Xe (Fmmm) by SCAN+rVV10 → energy relative to hcp 26.98 meV per atom
cubic Kr (Im-3m, cubic) by r2SCAN+D3(BJ) → energy relative to hcp 6.13 meV per atom